Calculated properties

Q: What does r²SCAN give for Sr2Rh5Cu12 (R-3m)?
A: The field gradient Vzz (Sr) is -0.66 ×10²¹ V/m², the field gradient's asymmetry (Sr) is 0.00, the quadrupole coupling size (Sr) is 4.84 MHz and the highest NQR line (Sr) is 0.807 MHz.

Q: What does r2SCAN+rVV10 give for C₆H₁₂N₂O₈ (P2₁/c, No. 14)?
A: The field gradient Vzz (N) is 2.82 ×10²¹ V/m², the field gradient's asymmetry (N) is 0.25, the quadrupole coupling size (N) is 1.40 MHz and the highest NQR line (N) is 1.13 MHz.

Q: What does r2SCAN+U give for Ni₂Sr₃O₆ (R3̄c, No. 167)?
A: The field gradient Vzz (Sr) is -7.34 ×10²¹ V/m², the field gradient's asymmetry (Sr) is 0.62, the quadrupole coupling size (Sr) is 54.1 MHz, the highest NQR line (Sr) is 8.74 MHz, the field gradient Vzz (O) is 10.3 ×10²¹ V/m² and the field gradient's asymmetry (O) is 0.52.

Q: What does r²SCAN give for AgGaSe₂O₈ (P3̄, No. 147)?
A: The field gradient Vzz (Se) is -7.92 ×10²¹ V/m² and the field gradient's asymmetry (Se) is 0.00.

Q: What does r²SCAN give for SnCa₄Sb (P4/mmm, No. 123)?
A: The field gradient Vzz (Sb) is -1.04 ×10²¹ V/m², the field gradient's asymmetry (Sb) is 0.00, the quadrupole coupling size (Sb) is 13.7 MHz and the highest NQR line (Sb) is 4.10 MHz.

Q: What does r²SCAN give for CrRh4CuIn2 (P4/mmm)?
A: The field gradient Vzz (Cu) is 0.16 ×10²¹ V/m², the field gradient's asymmetry (Cu) is 0.29, the quadrupole coupling size (Cu) is 0.851 MHz and the highest NQR line (Cu) is 0.431 MHz.

Q: What does r2SCAN+rVV10 give for CdPb₅Te₆ (C2/m, No. 12)?
A: The field gradient Vzz (Cd) is 1.10 ×10²¹ V/m² and the field gradient's asymmetry (Cd) is 0.05.

Task: estimate the r²SCAN result for AlZn₃Au₄La₂ (P4̄m2, No. 115).
Answer: field gradient Vzz (La) 4.06 ×10²¹ V/m², field gradient's asymmetry (La) 0.76, quadrupole coupling size (La) 20.2 MHz, highest NQR line (La) 4.07 MHz, field gradient Vzz (Al) -0.62 ×10²¹ V/m² and field gradient's asymmetry (Al) 0.00

Task: estimate the r2SCAN+rVV10 result for C3H4CdIN3S (P21/c).
Answer: field gradient Vzz (Cd) -7.17 ×10²¹ V/m², field gradient's asymmetry (Cd) 0.87, field gradient Vzz (S) 21.5 ×10²¹ V/m², field gradient's asymmetry (S) 0.71, quadrupole coupling size (S) 36.1 MHz and highest NQR line (S) 19.5 MHz

Task: estimate the r2SCAN+rVV10 result for CdYCsS₃ (Cmcm, No. 63).
Answer: field gradient Vzz (Cs) 6.67 ×10²¹ V/m², field gradient's asymmetry (Cs) 0.22, quadrupole coupling size (Cs) 0.553 MHz, highest NQR line (Cs) 0.118 MHz, field gradient Vzz (Y) 4.23 ×10²¹ V/m² and field gradient's asymmetry (Y) 0.67

Task: estimate the r²SCAN result for SnGaBa (P3m1, No. 156).
Answer: field gradient Vzz (Ba) 1.84 ×10²¹ V/m², field gradient's asymmetry (Ba) 0.00, quadrupole coupling size (Ba) 10.5 MHz, highest NQR line (Ba) 5.26 MHz, field gradient Vzz (Ga) 0.95 ×10²¹ V/m² and field gradient's asymmetry (Ga) 0.00

Q: What does r²SCAN give for NaZn(CO₃)(OH) (Pc, No. 7)?
A: The field gradient Vzz (C) is 2.94 ×10²¹ V/m² and the field gradient's asymmetry (C) is 0.14.